Calculated properties

When Br on O's site in β-Ga2O3 (C2/m) (on the O site with 3 Ga neighbours at a mean 1.91 Å, net spin 1 μB at charge +2 and 0 μB at charge +1) is calculated with DD-r2SCAN (remark: one charge is never the lowest (negative U); the host also self-traps holes; from an extrapolated curve; such barriers missed their lab check, and real ones can be far lower), the ΔEb for hole capture, q = +1 (classical, from potential energy curves along the configuration coordinate) is 0.03 eV and the Marcus-theory energy barrier to hole capture, initial charge +1 is 0.03 eV. When a nearest-neighbor Vac_N–Zn_Ga pair in α-GaN (net spin moment: 1 μB for charge +1, 0 μB for charge 0) is calculated with HISS (remark: one charge is never the lowest (negative U); such barriers missed their lab check, and real ones can be far lower), the classical barrier for electron capture at charge state +1 (configuration-coordinate diagram) is 0.76 eV, the Marcus barrier for electron capture in charge state +1 is 0.73 eV, the ΔEb for hole capture, q = 0 (classical, from potential energy curves along the configuration coordinate) is 0.04 eV and the Marcus-theory energy barrier to hole capture, initial charge 0 is 0.03 eV.